First-principles data

Formula	Space group	Case	Method	Remark	Result
rock-salt titanium carbide	Fm-3m	Ti-site Co, site fraction 1/16	HSE06	-	DOS near E_F (about ±0.4 eV) 0.128 states/eV per atom
Be6Cd2Zn4Te11Br	Cm	middle pair	r²SCAN	-	closest separation of the Br atom pair 5.828 Å
rhombohedral Nb3N2	R-3c	(10-11)-oriented surface, film thickness 8.7 Å	LDA	doubtful: it includes the strain energy of another functional's geometry	surface energy 2.94 J/m^2
monoclinic WNbVCrC3	Pm	-	HSE06	-	V/N 10.4 Å³/atom
Hf5RhSb2	I4/mcm	-	PET-MAD-S 1.6 (machine-learned potential)	-	bulk modulus B 121 GPa
tetragonal IrNi2	I4/mmm	(001)-oriented surface, film thickness 5.1 Å	r2SCAN+rVV10	doubtful	DOS near E_F (about ±0.2 eV) 1.841 states/eV per atom
tetragonal Ti3Nb2C2N3	I4/mmm	N-site O (next to 2 Nb and 4 Ti), site fraction 1/15	r²SCAN	-	a 3.077 Å; c-axis length 21.77 Å; mean distance between the dopant and its 6 nearest neighbours 2.329 Å; per-atom volume change ΔV/V_0 0.412 %
corundum-type titanium(III) oxide	R-3c	Ti-site Pb, site fraction 1/16	LDA	-	DOS near E_F (about ±0.4 eV) 0.534 states/eV per atom
hexagonal Sr4Pd5Zn3	P-6m2	Zn-site Mg (site 2 of 2), site fraction 1/9	OFR2	doubtful: it includes the strain energy of another functional's geometry	ΔE_sub 0.35 eV
BaCdOPo	P63mc	(11-20) surface, 4.5 Å film	PET-MAD-S 1.6 (machine-learned potential)	-	surface energy 0.36 J/m^2
orthorhombic Mg5Sb	Cmmm	-	r2SCAN+D3(BJ)	-	calculated electronic band gap 0.00 eV
tetragonal Li2SnF6 (lithium hexafluorostannate)	P42/mnm	neutral antisite Li on the Sn sublattice, pure-element reservoirs, 36-atom supercell	PBEsol	-	formation energy E_f 9.28 eV